Crystal  Space group  System  Method  Magnetic moment per atom [μB per atom]
Zr-Pd-Ni-Ga compound ZrPdNiGa  F$\bar{4}$3m, no. 216  using the ZrPdNiSn cell parameters  HSE06  0.12